{"compound": "P63/mmc K3Sb(10-10) on P63/m Ba4Ta2O9(0001), fit 2", "method": "r2SCAN+rVV10", "work of separation [J m⁻²]": 1.01, "shortest interfacial contact distance [Å]": 2.53, "interface dipole potential step ΔV [eV]": 0.333}